Formula  Symmetry  System  Method  Remark  Result
orthorhombic Au2 S4 Si1 Zn1  Pmn21  -3.6% biaxial strain parallel to (001)  PET-OMAD-S+D3(BJ) (machine-learned potential)  doubtful: it relaxed to a cell whose proportions differ from the given one's by over 8%  energy relative to the unstrained cell 14.56 meV/atom; mean in-plane stress, positive in tension -3.087 GPa
tetragonal Hf1 O6 Sc1 Ta1  P42nm  +3% uniaxial deformation along [100]  r2SCAN  -  energy relative to the unstrained cell 4.891 meV/atom; uniaxial stress, positive in tension 4.455 GPa
monoclinic As2 In5 P2 Sb1  Cm  +1.6% uniaxial deformation along [100]  r²SCAN+D3(BJ)-ATM  -  energy relative to the unstrained cell 2.076 meV/atom; uniaxial stress, positive in tension 1.474 GPa
tetragonal Cu5 Ni1 Pt2  I4/mmm  -1% biaxial strain parallel to (100)  PET-OMAD-S (machine-learned potential)  -  energy relative to the unstrained cell 2.288 meV/atom; mean in-plane stress, positive in tension -3.006 GPa
beta-vanadium pentoxide  -  +2.4% uniaxial deformation along [100]  PET-MAD-S 1.6+D3(BJ) (machine-learned potential)  -  energy relative to the unstrained cell 2.227 meV/atom; uniaxial stress, positive in tension 2.395 GPa
Bi2O2Te  I4/mmm  +1% uniaxial strain along [001]  r²SCAN+D3(BJ)  -  energy relative to the unstrained cell 0.553 meV/atom; uniaxial stress, positive in tension 0.886 GPa
w-boron arsenide  -  +0.5% biaxial strain parallel to (10-10)  PBEsol  -  energy relative to the unstrained cell 0.748 meV/atom; mean in-plane stress, positive in tension 1.813 GPa
cubic Ni4 Rh1 Ta1  F-43m  -0.75% biaxial strain parallel to (001)  SevenNet-0 (machine-learned potential)  -  energy relative to the unstrained cell 1.001 meV/atom; mean in-plane stress, positive in tension -1.766 GPa
Ga2S2Te  Cc  -1.5% uniaxial strain along [100]  PBEsol  -  energy relative to the unstrained cell 0.989 meV/atom; uniaxial stress, positive in tension -0.861 GPa
monoclinic Al1 Ga1 In4 N6  Pm  -1% uniaxial deformation along [100]  PBEsol  -  energy relative to the unstrained cell 0.777 meV/atom; uniaxial stress, positive in tension -1.788 GPa
orthorhombic S1 Sc3 Se2  Immm  -1% uniaxial deformation along [001]  SevenNet-0 (machine-learned potential)  -  energy relative to the unstrained cell 0.369 meV/atom; uniaxial stress, positive in tension -0.610 GPa
FrCsAt2  P4/mmm  +1.6% biaxial strain in the (001) plane, other dimensions held  r2SCAN  -  energy relative to the unstrained cell 2.233 meV/atom; mean in-plane stress, positive in tension 0.400 GPa